Calculations on Fe4PdNi7 (P-1, triclinic) with GGA-PBEsol (remark: without LO-TO splitting) yield a top zone-centre optical mode of 295 cm-1.
Calculations on hafnium replacing zirconium (6-fold site) in Sc2Zr3C4 (C2/m, monoclinic) (1 in 9) with DFT-LDA (remark: doubtful: it includes the strain energy of another functional's geometry) yield a substitutional energy of -0.18 eV.
With MACE-MPA-0 (machine-learned potential), we obtain for a neutral nickel vacancy (next to 6 Fe and 6 Ni) in Fe3PtNi4 (R-3m, rhombohedral) (32-atom cell, from the pure elements) an energy of formation of 1.66 eV.
Calculations on Mn5FeNi4 (P4/m) with EV93 yield a N(E) within ~0.4 eV of E_F of 0.679 states/eV per atom, a spin polarization near the Fermi level of -31.23 % and a maximum spin magnetic moment on a single atom of 3.595 Bohr magnetons.
With MS-PBEl, we obtain for a neutral lutetium vacancy in YLuSc2O6 (R3, rhombohedral) (40-atom cell, from the pure elements) (remark: doubtful: it includes the strain energy of another functional's geometry) an energy of formation of 12.50 eV.
With GGA-PBEsol, we obtain for Ti3Ta (100) (Imm2, orthorhombic) (7.0 Å film) a computed band-gap energy of 0.00 eV. In the lab, bulk Ti3Ta (phase not stated) shows a band gap of 0 eV (a metal, no gap).
Calculations on gold replacing tin in berndtite (SnS2) (P-3m1, trigonal) (1 in 9) with r²SCAN yield a computed energy separation between the highest filled and lowest empty states of 0.000 eV.
Calculations on LaRhGe (I4_1md, tetragonal) with GGA-PBEsol yield an atomic volume of 22.0 Å^3/atom.
With GGA-PBEsol, we obtain for silicon replacing germanium in Pd6Ge2As (P31m, trigonal) (1 in 12) a N(E) within ~0.4 eV of E_F of 0.242 states/eV per atom.
With r²SCAN, we obtain for CoPtCuAl5 (110) (P4mm, tetragonal) (4.0 Å film) a N(E) within ~0.2 eV of E_F of 0.490 states/eV per atom, a spin polarization near the Fermi level of -9.46 % and a maximum spin magnetic moment on a single atom of 1.247 Bohr magnetons.
With HSE, we obtain for PdAg3 (100) (Pmmn, orthorhombic) (7.0 Å film) (remark: doubtful) a N(E) within ~0.2 eV of E_F of 0.257 states/eV per atom.
With HSE, we obtain for HfTiN (11-20) (P3m1, trigonal) (12.4 Å film) a work function Φ of 3.03 eV.
With HSE, we obtain for NbAu2Ag (11-20) (R3m, rhombohedral) (8.7 Å film) a computed band-gap energy of 0.00 eV.
With LDA+SOC, we obtain for V2MoGe6 (001) (C222, orthorhombic) (6.6 Å film) a N(E) within ~0.2 eV of E_F of 1.004 states/eV per atom, a maximum spin magnetic moment on a single atom of 1.051 Bohr magnetons and a maximum on-site orbital magnetic moment (absolute value) of 0.020 Bohr magnetons.
With r²SCAN, we obtain for KSbF6 (001) (Fm-3m, cubic) (4.5 Å film) an E_vac − E_VBM of 9.91 eV.
With r2SCAN+SOC, we obtain for aluminum replacing zinc in HfZrZn4 (F-43m, cubic) (1 in 16) a N(E) within ~0.4 eV of E_F of 0.888 states/eV per atom.
With rMS-RPBEl, we obtain for a neutral niobium vacancy (site 2 of 3) in Nb10Si6C (P-31m, trigonal) (34-atom cell) a N(E) within ~0.4 eV of E_F of 0.451 states/eV per atom.
Calculations on phosphorus replacing arsenic (next to 3 Ga and 1 In) in InGaAs2 (Pmm2, orthorhombic) (1 in 12) with r²SCAN yield an a of 4.142 angstrom, a cell parameter along the b axis of 12.53 angstrom, a lattice parameter c of 5.845 angstrom, an average distance from the dopant site to its 4 nearest neighbors of 2.455 angstrom and a relative change in volume per atom of -0.939 %.
With DFT-LDA, we obtain for BaYb2NiO5 (100) (Immm, orthorhombic) (3.7 Å film) a total magnetic moment per atom of 0.30 μB per atom.
With TM, we obtain for a neutral Si vacancy (site 7 of 7) in Si7C3Ge4 (Cm) (42-atom cell) a N(E) within ~0.4 eV of E_F of 0.176 states/eV per atom.
With DFT-LDA, we obtain for Hf2Ni3CuAl2 (P3m1, trigonal) a N(E) within ~0.4 eV of E_F of 0.552 states/eV per atom.
With r2SCANh, we obtain for orthorhombic Cd2SnO4 a computed largest eigenvalue gap in the neighborhood of the Fermi level of 1.891 eV and a computed energy separation between the highest filled and lowest empty states of 1.891 eV.
With r2SCAN+rVV10+SOC, we obtain for Br substituting for Se in Sc2SeS (P63/mmc) (1 in 8) a substitutional energy of 1.21 eV.
Calculations on a (010) film of Li2TlCl3 (about 8 Å thick (on the ordered crystal's own axes), with Rb for the outermost Tl) with optB88-vdW yield an E_vac − E_VBM of 6.10 eV.
Calculations on Ta2VCr (P4/mmm, tetragonal) with GGA-PBEsol yield an atomic volume of 14.8 Å^3/atom.
Calculations on AgP3O8 (C2/m, monoclinic) with HISS yield a computed band-gap energy of 6.02 eV.
Calculations on Al substituting for Ga in Zr5Ga3 (P63/mcm) (16.7% Al) with HSE12s yield a N(E) within ~0.4 eV of E_F of 0.698 states/eV per atom.
Calculations on the (001) surface of Au2Cu3Al2 (C2/m) (6.3 Å film) with GGA-PBEsol yield a work function Φ of 4.30 eV.
Calculations on neutral antisite aluminum on the iridium sublattice in Ir2RhAl3 (P4/mmm, tetragonal) (24-atom cell, from the pure elements) with GGA-PBEsol yield an energy of formation of 2.43 eV.
Calculations on the (10-10) surface of EuHgPb (P63mc) (17.2 Å film) with HSEsol yield a computed band-gap energy of 0.00 eV.
With GGA-PBEsol, we obtain for the (11-20) surface of ZrCuGa (P-6m2) (6.2 Å film) a N(E) within ~0.2 eV of E_F of 0.823 states/eV per atom.
Calculations on a neutral germanium vacancy (site 2 of 2) in Si2CGe (Pmc2_1, orthorhombic) (32-atom cell) with r²SCAN yield an average outward breathing displacement of the defect's nearest neighbours of -0.177 angstrom and a maximum host-atom displacement of 0.475 angstrom.